Calculated properties

When RhPtAl2 (P4/mmm, No. 123) is calculated with r²SCAN, the bulk modulus is 211 GPa. When CdEr3N (Pm-3m, No. 221) is calculated with MACE-MPA-0 (machine-learned potential), the bulk modulus is 89 GPa. When Sc2LuAlO6 (R-3, No. 148) is calculated with PET-OMat-S (machine-learned potential), the bulk modulus is 149 GPa. When Ir3SnPb2 (R32, No. 155) is calculated with GGA-PBEsol, the bulk modulus is 153 GPa. We ran HSEsol+SOC on NaScCuAgCl6 (R3, No. 146) and found that its bulk modulus is 32 GPa. We ran GGA-PBEsol on Pb2CoZnO2Se2 (P3m1, No. 156) (remark: not the ground state) and found that its bulk modulus is 65 GPa. When K2SrOsO6 (Fm-3m, No. 225) is calculated with MACE-MPA-0 (machine-learned potential), the bulk modulus is 74 GPa. When AuGaTe2 (I-42d, No. 122) is calculated with BEEF-vdW, the bulk modulus is 42 GPa. When KLiTe (P-6m2, No. 187) is calculated with WC, the bulk modulus is 19 GPa. When InAlPSb (Cm, No. 8) is calculated with GGA-PBEsol, the bulk modulus is 60 GPa. We ran GGA-PBEsol on RbKAgP (P21/m) and found that its bulk modulus is 24 GPa. When Cd3MgSe3Te (P3m1) is calculated with PET-MAD-S 1.6 (machine-learned potential), the bulk modulus is 44 GPa. When Ca4Sc6O13 (I-43m, No. 217) is calculated with GGA-PBEsol, the bulk modulus is 77 GPa. When Au2CdGeS3Se (Cm, No. 8) is calculated with SevenNet-0 (machine-learned potential), the bulk modulus is 20 GPa. We ran MACE-MPA-0 (machine-learned potential) on Sr4PtAu (P4/mmm, No. 123) and found that its bulk modulus is 29 GPa. When LiTaTe2 (P63/mmc) is calculated with PET-OMat-S (machine-learned potential), the bulk modulus is 50 GPa.